Calculated properties

formula & symmetry & theory & remark & result \\
\hline
triclinic Mg2 Mn1 Mo1 O6 & P1 & r2SCAN+U and HSE06 & signs depend on the cell's orientation & piezoelectric stress coefficient (e21) 0.05 C/m²; piezoelectric stress coefficient (e22) 0.08 C/m²; piezoelectric stress coefficient (e23) -0.10 C/m²; piezoelectric stress coefficient (e24) 0.49 C/m²; piezoelectric stress coefficient (e25) -0.28 C/m²; piezoelectric stress coefficient (e26) -0.12 C/m² \\
monoclinic tin(II) monofluorophosphate (SnPO$_{3}$F) & P2$_{1}$/c & r2SCAN and r2SCAN+rVV10 & - & static permittivity 8.4 \\